First-principles data

Ga4Se3 (space group Pnnm), temperature: 300, bands: hse06, carriers: holes, doping: 19 | AMSET without the carriers' screening of phonons (r2SCAN's bands fitted to HSE06's, with spin-orbit coupling) | mobility of holes at 300 K by AMSET: 58 cm²/(V s) | mobility of holes at 300 K by AMSET along the second-best axis: 28 cm²/(V s) | share of polar phonons in the pure crystal's scattering of holes at 300 K: 94 % | rate at which polar phonons scatter holes in the pure crystal at 300 K: 71.5 per ps | mobility with 10¹⁹ holes per cm³ at 300 K by AMSET: 48 cm²/(V s) | conductivity with 10¹⁹ holes per cm³ at 300 K by AMSET: 77 S/cm
SrAg2GeS4 (space group I222) | AMSET without the carriers' screening of phonons (r2SCAN's bands fitted to HSE06's, with spin-orbit coupling) | mobility of holes at 300 K by AMSET: 31 cm²/(V s) | peak power factor with holes at 300 K by AMSET: 1.9 μW/(cm K²) | Seebeck coefficient with 10¹⁹ holes per cm³ at 300 K by AMSET: 199 μV/K | peak figure of merit with holes at 300 K for an assumed lattice: 0.05 | mobility of holes at 300 K by AMSET along the second-best axis: 36 cm²/(V s) | rate at which polar phonons scatter holes in the pure crystal at 300 K: 129.9 per ps
BaCu2O2 (space group I41/amd) | AMSET without the carriers' screening of phonons (r2SCAN's bands fitted to HSE06's, with spin-orbit coupling) | mobility of holes at 300 K by AMSET: 3 cm²/(V s) | peak power factor with holes at 300 K by AMSET: 1.1 μW/(cm K²) | Seebeck coefficient with 10¹⁹ holes per cm³ at 300 K by AMSET: 358 μV/K | peak figure of merit with holes at 300 K for an assumed lattice: 0.03 | mobility of holes at 300 K by AMSET along the second-best axis: 1 cm²/(V s) | rate at which polar phonons scatter holes in the pure crystal at 300 K: 320.9 per ps
rock salt CaPo, temperature: 300, bands: hse06, carriers: holes, doping: 19 | AMSET without the carriers' screening of phonons (r2SCAN's bands fitted to HSE06's, with spin-orbit coupling) | mobility of holes at 300 K by AMSET: 71 cm²/(V s) | mobility of holes at 300 K by AMSET along the second-best axis: 71 cm²/(V s) | share of polar phonons in the pure crystal's scattering of holes at 300 K: 97 % | rate at which polar phonons scatter holes in the pure crystal at 300 K: 68.2 per ps | mobility with 10¹⁹ holes per cm³ at 300 K by AMSET: 54 cm²/(V s) | conductivity with 10¹⁹ holes per cm³ at 300 K by AMSET: 86 S/cm
ZnGeAsP (space group I212121) | AMSET without the carriers' screening of phonons (r2SCAN's bands fitted to HSE06's, with spin-orbit coupling) | mobility of holes at 300 K by AMSET: 474 cm²/(V s) | Seebeck coefficient with 10¹⁹ holes per cm³ at 300 K by AMSET: 258 μV/K | mobility of holes at 300 K by AMSET along the second-best axis: 482 cm²/(V s) | rate at which polar phonons scatter holes in the pure crystal at 300 K: 7.8 per ps | share of polar phonons in the pure crystal's scattering of holes at 300 K: 86 % | conductivity with 10¹⁹ holes per cm³ at 300 K by AMSET: 249 S/cm
sulvanite Cu3NbS4, temperature: 300, carriers: holes, doping: 19 | AMSET in r2SCAN with spin-orbit coupling | mobility of holes at 300 K by AMSET: 220 cm²/(V s) | Seebeck coefficient with 10¹⁹ holes per cm³ at 300 K by AMSET: 372 μV/K | peak power factor with holes at 300 K by AMSET: 22.0 μW/(cm K²)
Ga4SiSb2Te (space group I-42m) | AMSET without the carriers' screening of phonons (r2SCAN's bands fitted to HSE06's, with spin-orbit coupling) | mobility of holes at 300 K by AMSET: 496 cm²/(V s) | peak power factor with holes at 300 K by AMSET: 18.6 μW/(cm K²) | Seebeck coefficient with 10¹⁹ holes per cm³ at 300 K by AMSET: 212 μV/K | peak figure of merit with holes at 300 K for an assumed lattice: 0.36 | mobility of holes at 300 K by AMSET along the second-best axis: 529 cm²/(V s) | rate at which polar phonons scatter holes in the pure crystal at 300 K: 10.1 per ps
KInTe2 (space group I4/mcm) | AMSET without the carriers' screening of phonons (r2SCAN's bands fitted to HSE06's, with spin-orbit coupling) | mobility of holes at 300 K by AMSET: 16 cm²/(V s) | peak power factor with holes at 300 K by AMSET: 8.0 μW/(cm K²) | Seebeck coefficient with 10¹⁹ holes per cm³ at 300 K by AMSET: 387 μV/K | peak figure of merit with holes at 300 K for an assumed lattice: 0.20 | mobility of holes at 300 K by AMSET along the second-best axis: 16 cm²/(V s) | rate at which polar phonons scatter holes in the pure crystal at 300 K: 107.6 per ps